crystal  space group  method  remark  result
HgSiNSb  P3m1, No. 156  DFT-PBE  -  elastic modulus C44 13.01 GPa; Poisson's ratio (Hill) 0.325; polycrystalline longitudinal sound velocity 3.682 km s⁻¹; S-wave velocity of the polycrystalline material 1.875 km s⁻¹; Debye temperature (elastic) 222.4 K
LiTaO3  P4/mbm  DFT-PBEsol  without LO-TO splitting  ω_max(Γ) 898 cm^-1